Simulation summary

Hf₂VS₄Se₂ (space group P3m1, No. 156)
functional: HSE06+D3(BJ)
remark: doubtful: it includes the strain energy of another functional's geometry
formation energy: -1.3 eV per atom